First-principles data

When CrRhGa in P3m1 is calculated with MACE-MPA-0 (machine-learned potential), the bulk modulus is 155 GPa.
We ran HSE06 on MgZn4Se2Te3 in R3m and found that its calculated smallest direct gap is 1.605 eV.
When the potassium magnesium copper selenide KMgCuSe₂ in No. 13 is calculated with r2SCAN, the electron effective mass is 0.62 electron masses.
When the magnesium cadmium sulfide MgCdS₂ in No. 156 is calculated with PBEsol, the electron effective mass is 0.19 electron masses.
When the rubidium gadolinium telluride RbGdTe₂ in No. 166 is calculated with r2SCAN, the elastic Debye temperature is 177.7 K.
We ran HSE06 on Mg₂InSbO₆ in No. 146 (-1% uniaxial strain along [0001]) and found that its calculated band gap is 4.1 eV.
We ran HSE03 on the Zr-Ir-Sn-Al compound Zr₂Ir₂SnAl in No. 187 and found that its density of states within about 0.2 eV of the Fermi level is 0.473 states/eV per atom.
When the potassium yttrium oxide KYO₂ in No. 194 (at 10 GPa) is calculated with r2SCAN, the shear modulus (Hill average) is 66.73 GPa, the Young's modulus (Hill average) is 171.3 GPa, the elastic constant C11 is 253.2 GPa, the elastic constant C12 is 95.36 GPa and the elastic constant C13 is 74.55 GPa.
We ran r²SCAN+rVV10 on the lithium scandium titanium oxide LiScTi₂O₆ in No. 146 (remark: doubtful) and found that its hole mass (harmonic mean over directions) is 3.005 m_e.
We ran r2SCAN on the Fe-Ni-Au compound FeNi₂Au in No. 166 (-1.5% biaxial strain in the (0001) plane) and found that its volume is 13 Å³ per atom.
When CSe2 in Pbcn is calculated with PBEsol (remark: doubtful: it includes the strain energy of another functional's geometry), the formation energy is 0.8 eV per atom.
We ran PBEsol on the iridium indium oxide IrIn₆O₁₂ in No. 148 (+1% uniaxial strain along [0001]) and found that its volume is 12 Å³ per atom.
We ran r2SCAN on the Co-Cu-In compound CoCu₄In in No. 216 (+0.8% biaxial strain in the (001) plane) (remark: doubtful: the cells may be in different spin or electronic states, so their differences needn't come from the stated change) and found that its volume is 13 Å³ per atom.
When NiAs-type MgTe in No. 194 is calculated with r2SCAN, the hole mass (harmonic mean over directions) is 0.347 m_e.
We ran HSE06 on SrTi3O7 in P21/m (+2% uniaxial strain along [100]) and found that its calculated band gap is 4.0 eV.
We ran LDA (VWN) on inverse Heusler Ti2FeGa in F-43m (+2.4% uniaxial strain along [111]) and found that its calculated band gap is 0.0 eV.